[r²SCAN+rVV10] K3Ac3PaS8 (space group No. 166): other spins edge below the valence band top = 2.40 eV, other spins edge above the conduction band bottom = 0.08 eV